| Compound | Space group | System | Theory | Remark | Result |
|---|---|---|---|---|---|
| MgCd3SeTe3 | P3m1 | - | DFT-HSE06 | - | computed band gap 1.4 eV |
| stibnite Sb2S3 | Pnma | W substituting for Sb (5-fold site), 1 in 16 | DFT-r2SCAN | - | net spin moment of the cell 3 μB; largest spin moment on one atom 1.633 μB |
| MoCr | Fd3̄m | (311)-oriented surface, 3.6 Å thick layer | mBEEF | doubtful: it includes the strain energy of another functional's geometry | surface energy 3.0 J/m2 |
| Nb₂Mo | I4/mmm | - | DFT-r2SCAN | - | lattice constant a 3.233 Å; lattice constant c 9.823 Å; density 9.113 g/cm³; mean distance to the nearest neighbour 2.777 Å; shortest distance between two atoms 2.777 Å |